{"compound": "Al2AsBi", "space_group": "R3m", "method": "r2SCAN", "remark": "without LO-TO splitting", "ω_max(Γ) [cm^-1]": 361}
{"compound": "TaNbAu8", "space_group": "Cmmm", "method": "PBEsol", "remark": "doubtful: it relaxed to a cell whose proportions differ from the given one's by over 8%", "ΔEf [eV per atom]": -0.1}